monoclinic hafnia (P2₁/c), oxygen–hafnium divacancy | PBE0 (remark: v_Hf–v_O(-4) may not be converged; v_Hf(-4) may not be converged) | E_bind ((v_{Hf}-v_{O})⁻⁴ from v_{Hf}⁻⁴ + v_{O}⁰, positive if bound) 0.32 eV